DFT results

Within r2SCAN with semicore states, a Ga atom (bonded to 4 O at 1.84 to 1.91 Å) in a-InGaZnO4 (cooling rate 270 K/ps) (defect-free, melt-quenched sample 6) (remark: such values missed their lab check; a learned potential made the glass) is found to have a quadrupole coupling C_Q of ⁷¹Ga of 14.4 MHz.